Within r2SCAN, AuBe5-type Ni₅Zr (space group F4̄3m, cubic) is found to have a 11 component of the elastic stiffness tensor in Voigt notation of 313 GPa, a 12 component of the elastic stiffness tensor in Voigt notation of 139 GPa and a 44 component of the elastic stiffness tensor in Voigt notation of 106 GPa.
Within r2SCAN shifted to the HSE06 gap, LaYO3 (space group Imma) is found to have a refractive index at 589 nm for light polarized along a of 2.03, a refractive index for 589 nm light polarised parallel to the b-axis of 2.01 and a refractive index n in the crystallographic c direction at λ = 589 nm of 2.09.
F₆NaPbY (space group P4₂nm, tetragonal) was studied in r2SCAN, where its energy above the convex hull equals 98 meV per atom, its cohesive energy equals 4.90 eV atom⁻¹, its density ρ equals 4.65 g/cm^3 and its formation energy with SOC equals -3.386 eV atom⁻¹.
Within r2SCAN+rVV10, ordered ScSI₀.₅Br₀.₅ (space group Pmm2, orthorhombic) is found to have a NN Sc–S separation of 2.56 Å, a NN Sc–Br separation of 2.67 Å and a NN Sc–I separation of 2.86 Å.
C9H21Cl2N3OPt (space group P-1) was studied in HSE06, where its calculated band-gap energy equals 4.31 eV.
B₁₂C₂Mg (space group Imma, orthorhombic) was studied in r2SCAN, where its 44 component of the elastic stiffness tensor in Voigt notation equals 179 GPa, its 55 component of the elastic stiffness tensor in Voigt notation equals 291 GPa and its 66 component of the elastic stiffness tensor in Voigt notation equals 187 GPa.
Within r2SCAN+rVV10, CsPo₂Tl (space group I4/mcm, tetragonal) is found to have a NN Tl–Po separation of 2.99 Å and a NN Cs–Cs separation of 3.87 Å.
PdSc₃ (space group Immm, orthorhombic) was studied in r2SCAN, where its heat of formation equals -0.44 eV atom⁻¹.
Within r2SCAN, Co₂InSbTa₂ (space group I4̄2d, tetragonal) is found to have a pressure derivative of the band gap of 3.8 meV/GPa, a calculated volume deformation potential of the band gap aV of -0.67 eV, a calculated dE_g^dir/d ln V of -0.67 eV and a bulk modulus B of 177 GPa.
Within r2SCAN+U, Bi₂NiO₆Pb (space group R3, rhombohedral) is found to have an energy above the convex hull of 51 meV per atom, a density ρ of 9.30 g/cm^3 and a formation energy with SOC of -1.095 eV atom⁻¹.
C₅H₄N₂O₅Sr (space group P2₁/c, monoclinic) was studied in r2SCAN+rVV10, where its 44 component of the elastic stiffness tensor in Voigt notation equals 19.6 GPa, its 55 component of the elastic stiffness tensor in Voigt notation equals 11.7 GPa, its 66 component of the elastic stiffness tensor in Voigt notation equals 40.5 GPa, its 15 component of the elastic stiffness tensor in Voigt notation equals 14.5 GPa, its 25 component of the elastic stiffness tensor in Voigt notation equals 0.3 GPa and its 35 component of the elastic stiffness tensor in Voigt notation equals 1.9 GPa.
AsCa₂Pd₈ (space group Amm2, orthorhombic) was studied in r2SCAN, where its electric field gradient (EFG) Vzz at calcium nuclei equals 1.18 ×10²¹ V/m², its electric field gradient asymmetry η at the calcium nucleus equals 0.72, its magnitude of CQ(Ca) equals 1.16 MHz, its highest Ca NQR frequency equals 0.235 MHz, its electric field gradient (EFG) Vzz at arsenic nuclei equals -7.19 ×10²¹ V/m² and its electric field gradient asymmetry η at the arsenic nucleus equals 0.66.
BS₂Tl (space group R3̄c, rhombohedral) was studied in r2SCAN+rVV10, where its avg. Bader vol. (Tl) equals 31.1 Å^3, its avg. Bader vol. (B) equals 4.4 Å^3 and its avg. Bader vol. (S) equals 30.2 Å^3.
Within r2SCAN, CeMg₂P₂ (space group P3̄m1, trigonal) is found to have a mean atomic volume of 21.9 Å³ per atom.
PbSSe₂Sn₂ (space group Fmm2, orthorhombic) was studied in r2SCAN+rVV10, where its NN Sn–Se separation equals 2.86 Å and its NN Pb–S separation equals 2.91 Å.
Within r2SCAN, GaNi₄Ti₃ (space group P4/mmm, tetragonal) is found to have a plasma energy of 3.95 eV, an rms band velocity at the Fermi level of 2.83 ×10⁵ m/s, a ρ·λ of 9.42 ×10⁻¹⁶ Ω m², a plasma frequency along the direction where it is lowest of 3.65 eV, a max. plasma freq. of 4.50 eV and a product of bulk resistivity and mean free path (ρ0λ) along the optimal axis of 7.39 ×10⁻¹⁶ Ω m².